First-principles data

| Formula | Space group | System | Functional | Density of states within about 0.4 eV of the Fermi energy [states/eV per atom] |
|---|---|---|---|---|
| Co2AuSi4 | R-3m | Cd substituting for Au, 1 in 4 | vdW-DF3-opt2 | 0.369 |